At the PBEsol on HSE06 bands with spin–orbit coupling level, bulk Janus 3R-MoSSe shows an electron mobility averaged over all directions at room temperature of 118.6 cm²/Vs, a mobility of electrons within the basal plane at room temperature of 121.2 cm²/Vs, a c-axis electron mobility μn (300 K) of 113.4 cm²/Vs, a Tr(μh)/3 at room temperature of 205.8 cm²/Vs, a hole mobility in the ab plane at room temperature of 253.9 cm²/Vs and an out-of-plane (c-axis) hole mobility at room temperature of 109.8 cm²/Vs.
According to PET-MAD-S 1.6 (machine-learned potential), Ga3B2As5 [I-4m2, No. 119] has a κl,avg (300 K) of 30.21 W m⁻¹ K⁻¹, a lattice thermal conductivity perpendicular to the c axis at room temperature of 36.35 W m⁻¹ K⁻¹ and an isotopically pure lattice thermal conductivity κ_pure at room temperature, averaged over x, y and z of 31.36 W m⁻¹ K⁻¹.
According to PET-OMAD-S (machine-learned potential), Al2Ga3PSb4 [R3m, No. 160] has a lowest ω_opt(Γ) (< 0 if imaginary) of 32.87 cm-1.
According to r2SCAN, Na2Ag2TiSe4 [C222] has a calculated lowest direct bandgap of 1.485 eV.
According to PET-OMAD-S (machine-learned potential), HfZnN2 [I4_1/amd, No. 141] has an elastic modulus C44 of 110.8 GPa, a polycrystalline Poisson's ratio ν (Hill average) of 0.290, a vL (polycrystal) of 5.820 km s⁻¹, a S-wave velocity of the polycrystalline material of 3.167 km s⁻¹ and a Debye temperature derived from elastic moduli of 472.4 K.
At the r2SCAN level, CaCs2H2F2 [I4/mmm, No. 139] (under 4 GPa) shows a static k value of 6.8.
According to PBEsol, Ti2Si3 [Fdd2, No. 43] has an electronic density of states near the Fermi level (within about 0.2 eV) of 0.588 states/eV per atom, a Voigt–Reuss–Hill shear modulus of 66.47 GPa, a polycrystalline Young's modulus (Hill) of 173.6 GPa, a polycrystalline Poisson's ratio ν (Hill average) of 0.306, a vL (polycrystal) of 7.436 km s⁻¹ and a S-wave velocity of the polycrystalline material of 3.930 km s⁻¹.
According to r2SCAN+D3(BJ), V4S5Te3 [P3m1, No. 156] has an enthalpy of formation of -0.81 eV per atom.
At the SevenNet-0 (machine-learned potential) level, InNi2Zn [P6_3/mmc, No. 194] shows a bulk modulus K of 121 GPa.
At the PBEsol level, InAl2CNO [R-3m] shows a Voigt–Reuss–Hill shear modulus of 92.74 GPa, a polycrystalline Young's modulus (Hill) of 235.8 GPa, an elastic modulus C11 of 328.1 GPa, an elastic modulus C12 of 118.8 GPa, an elastic modulus C13 of 103.7 GPa and an elastic modulus C33 of 252.2 GPa.
According to HSE06, Al5AsSb4 [R3m, No. 160] has an enthalpy of formation of -0.33 eV per atom.
At the PBEsol+D3(BJ) level, CaKRbH4 [I4mm, No. 107] shows a directionally averaged hole effective mass (harmonic mean) of 1.867 m_e, a Voigt–Reuss–Hill shear modulus of 14.92 GPa, a polycrystalline Young's modulus (Hill) of 36.49 GPa, an elastic modulus C11 of 50.44 GPa and an elastic modulus C12 of 7.27 GPa.
At the PBEsol+DMFT level, VHfCa2N4 [P2/m, No. 10] (at the lattice parameters of Ca2HfTaN4) shows a largest long-lived d-shell local moment in the paramagnetic state of 0.702 μ_B, a largest unscreened (instantaneous) d-shell local moment of 1.724 μ_B and a quasiparticle mass renormalisation of 1.734.
At the PET-MAD-S 1.6 (machine-learned potential) level, SnCGeSi5 [Pmm2] (+2.25% shear strain between [001] and [010]) shows a lowest ω_opt(Γ) (< 0 if imaginary) of 81.53 cm-1.
According to r2SCAN+D4, RbSbO2 [C2/c] has an enthalpy of formation of -1.65 eV per atom.
According to evGW@r2SCAN, InScN2 [R3m, No. 160] (uniaxial strain ε = +0.75% along [0001]) has a calculated energy gap of 2.28 eV.
At the PET-OMat-S (machine-learned potential) level, Rh2CuGe [Fm-3m] shows a volume per atom of 13.4 A^3/atom.
At the PET-MAD-S 1.6 (machine-learned potential) level, Ti2HfN2 [Immm, No. 71] (remark: without LO-TO splitting) shows a highest phonon wavenumber at q = 0 (without LO–TO splitting) of 579 cm-1.
According to PET-MAD-S 1.6 (machine-learned potential), AlB2-type TiB2 [P6/mmm] (+2.4% biaxial strain in the (10-10) plane, other dimensions held) has a lowest ω_opt(Γ) (< 0 if imaginary) of 450.3 cm-1.
At the PET-MAD-S 1.6 (machine-learned potential) level, Al2In3P4As [R3m, No. 160] shows a Voigt–Reuss–Hill shear modulus of 34.74 GPa, a polycrystalline Young's modulus (Hill) of 89.06 GPa, an elastic modulus C11 of 121.5 GPa, an elastic modulus C12 of 45.15 GPa, an elastic modulus C13 of 36.25 GPa and an elastic modulus C33 of 134.3 GPa.
According to r2SCAN, NiCo2Ge2 [R3m, No. 160] (under uniaxial strain of +1.6% in the [11-20] direction, other dimensions fixed) has an electronic density of states near the Fermi level (within about 0.2 eV) of 0.506 states/eV per atom, a strain energy of 3.171 meV atom⁻¹ and a σ_uniaxial (tensile > 0) of 5.169 GPa.
According to PBEsol+DMFT, MoS2 [P63mc] has a largest long-lived d-shell local moment in the paramagnetic state of 0.107 μ_B, a largest unscreened (instantaneous) d-shell local moment of 1.782 μ_B and a quasiparticle mass renormalisation of 1.098.
According to SevenNet-l3i5 (machine-learned potential), L12 Fe3Ge ((001) plane strained biaxially by -1.6%) (remark: without LO-TO splitting) has a highest phonon wavenumber at q = 0 (without LO–TO splitting) of 201 cm-1.
At the PBEsol+D3(BJ) level, CdRbSb [P6_3/mmc, No. 194] (remark: doubtful: it relaxed to a cell whose proportions differ from the given one's by over 8%) shows a directionally averaged hole effective mass (harmonic mean) of 0.048 m_e.